First-principles data

- amorphous InGaO_x (In/Ga = 1/2), O atom (bonded to 3 Ga at 1.83 to 2.06 Å), quenched structure 1, no defects: HSE06 on r2SCAN geometries (remark: such values missed their lab check; a learned potential made the glass) quadrupole coupling C_Q of ¹⁷O 4.48 MHz
- amorphous InGaZnO4, O atom (bonded to 1 In and 2 Ga; to 1 In, 1 Ga and 1 Zn without the defect; 3.94 Å from the defect) at interstitial H (charge -1; as a hydroxyl; nearest metals Ga at 2.4 Å, Zn at 2.7 Å, In at 2.7 Å, Ga at 2.9 Å and Ga at 3.0 Å): HSE06 on r2SCAN geometries (remark: such values missed their lab check; a learned potential made the glass; metals trap two of the electrons, and in HSE06 such forms are almost never as stable as charge +1; includes a lasting rearrangement of the glass) quadrupole coupling C_Q of ¹⁷O 5.70 MHz
- amorphous In-Ga-Zn-O (In:Ga:Zn = 1:1:2), O atom (bonded to 1 In, 1 Ga and 2 Zn; to 1 In, 1 Ga and 1 Zn without the defect; 3.95 Å from the defect) at an O vacancy holding one H (charge +1; as H on metal; the missing O was bonded to 2 In and 2 Zn; nearest metals In at 1.9 Å, Zn at 2.5 Å, In at 2.6 Å, Zn at 3.0 Å and Zn at 3.4 Å): r²SCAN (remark: such values missed their lab check; a learned potential made the glass) quadrupole coupling C_Q of ¹⁷O -2.76 MHz, field-gradient asymmetry η 0.30
- amorphous In-Ga-Zn oxide (In:Ga:Zn = 2:1:1), O atom (bonded to 2 In and 1 Ga at 1.85 to 2.18 Å), defect-free, quenched sample 5: r2SCAN with semicore states (remark: such values missed their lab check; a learned potential made the glass) quadrupole coupling C_Q of ¹⁷O 3.64 MHz